Simulation summary

formula  case  method  remark  result
anatase TiO2 co-doped with 2 La substituting for Ti and 2 interstitial Li per 8 formula units  lowest arrangement found, stress-free, space group P-1, the ideal anatase cell's axes a ≤ b, single domain at 0 K and fixed strain  DFT (PBEsol)  the same calculation in r2SCAN+rVV10 missed its lab check; the anatase cell is partly reconstructed  average static dielectric constant 40.6; static dielectric constant along a 53.3; b-axis static dielectric constant 39.7; static relative permittivity along the c axis 28.6
alpha-MoTe2  tantalum dopant on a molybdenum site  HSE06 hybrid DFT  -  shortest Ta–Te bond length, q = 0 2.74 Å; off-center displacement of Ta (charge state 0) 0.01 Å
dissociative attachment process e + GeOI → I⁻ + GeO in the gas phase  -  CCSD(T)//ωB97X-D3(BJ)  not checked against measurements  thermodynamic threshold (T = 0 K) -2.75 eV
gas-phase reaction SbH2(OH) → SbH + H2O  -  transition-state theory on ωB97M-V//PBE0-D3(BJ)  not checked against measurements; the products need a change of spin  lg(k∞/s⁻¹) at T = 200 °C -9.5; lg(k∞/s⁻¹) at T = 300 °C -5.5; lg(k∞/s⁻¹) at T = 400 °C -2.6
an O vacancy near the interface of SiO2 on GaN(1-100)  3.5 Å into the amorphous SiO2 from interface 2, at a site bonded to 2 Si  HSE06 hybrid DFT  one site in one model; this method missed its lab check  U_eff = E(q+1) + E(q−1) − 2E(q) at q = +1 -1.09 eV
H2O2-mediated Zr–O bond scission in the ZrO2 model cluster Zr(OH)2F-OZr(OH)3 in water without cleavage of the etchant's O–O bond  3 further explicit waters, etchant at 1 mol/L, a path on which the metal first binds the new group  ωB97M-V/SMD//B3LYP-D4  this method missed its lab check; no saddle was found, so a constrained structure stands in for it; includes the metal's uptake of water; the metal may hold too few waters; forms with a further bridge, which can be much lower, were left out  ΔE‡_el (separated reactants → TS1, Zr-O bond formation) -97.6 kJ/mol
gaseous SbH2F⁻  doublet, anion of: fluorodihydridoantimony  ωB97X-D3(BJ)  -  smallest antimony–hydrogen internuclear separation (central atom to ligand) 1.712 Å; longest Sb–H distance from the central atom to a ligand 1.810 Å; r(Sb-F) 2.185 Å; smallest angle subtended at antimony by its fluorine and hydrogen neighbours 82 degrees; max. bond angle F-Sb-H 139 degrees; angle H-Sb-H 85 degrees
low-density amorphous structure of InGaZnO4 at 5.53 grams per cubic centimetre  In atom (bonded to 5 O at 2.00 to 2.61 Å), defect-free, quenched sample 3  r2SCAN meta-GGA  such values missed their lab check, which had only other elements; a learned potential made the glass; the sign means little, as η is near 1  C_Q(¹¹⁵In) 374 MHz; electric field gradient asymmetry parameter 0.96
substrate-free HfO2 film with a thickness of 6 cation layers, cut parallel to the (100) plane of the polar Pca21 crystal  polar axis c, with 1 × (O replaced by 2 Cl) on each face per 25 Å² cell  r2SCAN+rVV10  not checked against measurements  layer-averaged cation Bader charge (cation layer 1 from the surface, mean of top and bottom) 2.56 e; layer-averaged cation Bader charge (cation layer 2 from the surface, mean of top and bottom) 2.65 e; layer-averaged cation Bader charge (cation layer 3 from the surface, mean of top and bottom) 2.66 e
BH2OC(CH3)(CHC(CH3)(O)) adsorbed on Mo(110)  -  detailed balance with unit sticking on optB88-vdW//rev-vdW-DF2  the same calculation in rev-vdW-DF2 missed its lab check on binding energies  log10 of the desorption rate constant in s⁻¹ at 200 °C -15.1; log10 of the desorption rate constant in s⁻¹ at 300 °C -9.0; log10 of the desorption rate constant in s⁻¹ at 400 °C -4.7
Rh(acac)(cod) adsorbed on Rh(111) precovered with 3.8 NH per nm²  1.57 nm² cell, acac: acetylacetonate, cod: 1,5-cyclooctadiene  RPBE//rev-vdW-DF2  the same calculation in rev-vdW-DF2 missed its lab check on clean surfaces  chemisorption or physisorption energy (negative if bound) 1.40 eV; shift in adsorption energy vs. the clean surface (positive if weaker) 0.89 eV
Si nitride Si-N scission by H3PO4 (Si(NH2)3-NH2 cluster, aqueous phase)  3 further explicit waters, etchant at 1 mol/L, associative path  ωB97M-V/SMD//B3LYP-D4  this method missed its lab check  Gibbs free energy of the reactant complex relative to the separated reactants at 25 °C -12.1 kJ/mol; ΔG at 25 °C from the separated reactants to the first transition state (Si–O bond formation with hydrogen transfer) 2.7 kJ/mol; free-energy difference at 25 °C (first intermediate, an adduct, minus separated reactants) -82.9 kJ/mol; second-intermediate free energy referenced to the free reactants (adduct, 25 °C) -82.3 kJ/mol; Gibbs free energy change from the isolated reactants to the second transition state (involving 2 H transfers) at 25 °C -48.3 kJ/mol; Int3 adduct free energy vs. free reactants (25 °C) -62.7 kJ/mol
the gas-phase ion-pair formation e⁻ + ZnCl(Me-amd) → Zn(Me-amd)⁺ + Cl⁻ + e⁻  Me-amd: N,N'-dimethylacetamidinato  PBE0-D3(BJ)//ωB97X-D3(BJ)  not checked against measurements  thermodynamic threshold (T = 0 K) 7.66 eV
aqueous conversion of [ZrF4(H2O)4] (dodecahedral, singlet) to [ZrF4(H2O)3] (capped octahedral, singlet)  balanced by liquid water  r2SCAN-D4/SMD//B3LYP-D4 with no outer waters  not checked against measurements  ΔG⦵ at 25 °C -0.5 kJ/mol
H/Si(001)-(2×1)  reaction SiH3(g) + H* → SiH4(g) (abstraction by a radical) at a surface Ge atom next to Si, 2.36 nm² cell  r2SCAN+rVV10  -  ZPE(separated products) − ZPE(separated reactants) 0.07 eV
rutile SnO2  aluminum dopant on a tin site, charge +1, spin 1, about C1 symmetry, nucleus: Sn with 6 O at 2.06 to 2.08 Å, 4.67 Å from the atom with the most spin  HSE06 hybrid DFT  the isotropic part lacks core polarization  ¹¹⁹Sn isotropic hyperfine parameter 11.7 MHz; ¹¹⁹Sn dipolar hyperfine coupling T (A∥ = a_iso + 2T) -0.65 MHz
the Σ3 (110) twist grain boundary in rock-salt TiN  -  r2SCAN meta-GGA  -  closest N-N approach 2.81 Å; nearest-neighbor N-Ti distance (shortest) 1.95 Å; closest Ti-Ti approach 2.82 Å
hydroxylated m-ZrO2(-111) at a bridging OH coverage of 4.5 nm⁻²  C atom (in C2H3O2; bonded to 3 H and C) of reacted acetic acid (split into C2H3O2 (on Zr) and H (on O)), coverage 0.75 per nm²  HSE06 ΔSCF on r2SCAN+rVV10 geometries  not checked against measurements; other products may be lower  C 1s binding energy shift relative to C bonded to 3 H and C in gas-phase AcOH -1.47 eV
pristine NiSi(010) in the Pnma setting with b as the smallest lattice parameter  surface Ni atom (bonded to H and 4 Si; 0.1 Å above the adsorbate-free surface's top heavy atom) beside intact adsorbed SiH3Cl, coverage 0.89 per nm²  RPBE ΔSCF on r2SCAN+rVV10 geometries  its lab check passed, but had no case like this; the thin slab distorts; the surface is metastable, as it has a lower form; partly dissociated, with a bond stretched by over 18%; at best metastable, as a reacted form is lower  EB(Ni 2p3/2) − EB(substrate Ni 2p3/2) -0.80 eV
Co(CO)3* → Co(CO)2* + CO* on Co/Si-terminated CoSi2(110)  -  harmonic transition-state theory on optB88-vdW//rev-vdW-DF2  the same calculation in rev-vdW-DF2 missed its lab check on barriers  log₁₀ of the forward rate constant kf (s⁻¹) at 200 °C 10.1; log₁₀ of the forward rate constant kf (s⁻¹) at 300 °C 10.6; log₁₀ of the forward rate constant kf (s⁻¹) at 400 °C 10.9; 300 °C reverse rate constant per site at unit coverages, log10(k/s⁻¹) 7.0
Zn/Hf co-substituted wurtzite AlN with cation-site fractions of 8.33% Zn and 8.33% Hf  (0001) film at +3% biaxial strain, one quasi-random Al40Zn4Hf4N48 cell, single domain  DFT (PBEsol)  the same calculation in r2SCAN+rVV10 missed its lab check  effective piezoelectric coefficient d33,f of a clamped film along the film normal 12.71 pm/V
gas-phase reaction HfCl3(NEt2) → HfHCl3 + EtN=CHMe  -  PBE0-D3(BJ)  -  modulus of the imaginary harmonic frequency of the transition structure 229 cm⁻¹; interatomic distance between carbon and hydrogen in the transition state, for the bond that breaks 1.859 Å; interatomic distance between hafnium and nitrogen in the transition state, for the bond that breaks 2.259 Å; d(Hf-H) of the forming bond in the transition state 1.881 Å
OSiO adsorbed on the (10-12) facet of TaSi2 with Si as the terminating layer  -  r2SCAN+rVV10//rev-vdW-DF2  the same calculation in rev-vdW-DF2 missed its lab check  ΔEf (vs. H2O(g), SiH4(g), H2(g)) -2.45 eV
fluorinated α-Al2O3 (0001) surface with an F coverage of 15.3 nm⁻²  reaction Al* + 3 F* + 3 HNMe2(g) → Al vacancy + Al(NMe2)3(g) + 3 HF(g) at a top Al atom (originally bonded to 3 O and 3 F), 1.37 nm² cell  RPBE//r2SCAN+rVV10  r2SCAN+rVV10 missed its lab check on which materials etch; the last uptake includes an O atom's return to its site  energy change of the overall reaction per etched atom 5.84 eV
fluorinated β-Ga2O3(010), θ(F) = 11.6 nm⁻²  reaction Ga* + 3 F* + DME(g) → Ga vacancy + GaF3(DME)(g) (DME = 1,2-dimethoxyethane) at a top Ga atom (originally bonded to 3 F and 2 O), 1.37 nm² cell  RPBE//r2SCAN+rVV10  not checked against measurements; the surface is metastable, as it has a lower form  energy change of the overall reaction per etched atom 1.53 eV
clean (110) surface of RuAl  surface Ru atom (bonded to 6 Al and 4 Ru, and to C and Al of the adsorbate; 0.2 Å above the adsorbate-free surface's top heavy atom) beside intact adsorbed AlEt3, coverage 1.00 per nm²  r2SCAN ΔSCF on r2SCAN+rVV10 geometries  its lab check passed, but had no case like this  EB(Ru 3d5/2) − EB(substrate Ru 3d5/2) 0.26 eV; initial-state term of ΔEB(Ru 3d5/2) relative to the substrate line 0.24 eV; final-state contribution to the Ru 3d5/2 core-level shift relative to the substrate peak 0.02 eV
a-In-Ga-O (cation ratio In:Ga = 1:2)  In atom (neighbours O at 2.03, 2.06, 2.10 and 2.16 Å; nearest metal Ga at 3.19 Å; 4.99 Å from the defect) at an O vacancy (charge +1; the missing O was bonded to 1 In and 2 Ga; nearest metals In at 1.9 Å, Ga at 1.9 Å, Ga at 2.3 Å, Ga at 3.1 Å and Ga at 3.7 Å)  LAK on r2SCAN geometries  a learned potential made the glass; this form is never the stable one in HSE06  Ns↑ − Ns↓ in the atom's PAW sphere 0.003 electrons; α minus β p-electron population in the atom's PAW sphere 0.003 electrons; spin-up minus spin-down d occupation in the atom's PAW sphere 0.001 electrons
2-atom Pd cluster on Ru(0001), with a full layer of H in fcc hollows  lowest form found, including any reaction with the surface  RPBE  the same calculation in r2SCAN+rVV10 missed its lab check; it reacts with the surface, and a lower structure may well be missing; this method wrongly makes the bulk metal magnetic  per-atom energy with the bulk metal as zero 0.44 eV
the gas-phase dissociation VMe3⁺ (rearranged) → VMe2 + CH3⁺  -  ωB97M-V//ωB97X-D3(BJ)  not checked against measurements  reaction energy for dissociation at 0 K 5.51 eV
amorphous SiO2 with 4.1 OH per nm²  reaction O-H* + SiH2(NHtBu)2 → O-SiH2(NHtBu)* + tBuNH2 (first ligand exchange), 1.45 nm² cell  HSE06-D3(BJ)//r2SCAN+rVV10  not checked against measurements; one patch of a glass that a learned potential made  adsorption energy before reaction (negative if bound) -1.38 eV; net reaction energy including product desorption, from separated reactants to separated products -0.94 eV; reaction energy at the most stable site found, from separated reactants to separated products -1.42 eV; pre-desorption reaction energy, from separated reactants to adsorbed products -1.53 eV; energy required to desorb the gaseous product 0.59 eV
AlMe2Cl adsorbed on bare 4H-SiC(11-20)  coverage 0.93 per nm², intact  rev-vdW-DF2//r2SCAN+rVV10  the same calculation in r2SCAN+rVV10 missed its lab check; counts from the monomer, though the vapour can be largely dimers  E_slab+ads − E_slab − E_ads,free -3.13 eV
near-interface Si dangling bond with two C and one N back-bonds at nitrided SiO2 on 4H-SiC(11-20)  0.6 Å into the 4H-SiC from interface 2, total charge 0, reaction: Si• + H2O → Si-OH + H  HISS + transition-state theory with a kT/h prefactor  one path at one site in one model; the bonds that change differ from those named; an end point may not be fully relaxed; not checked against measurements  common logarithm of the zero-point-corrected back-reaction rate in s⁻¹ at 125 °C 0.1; common logarithm of the zero-point-corrected back-reaction rate in s⁻¹ at 400 °C 5.6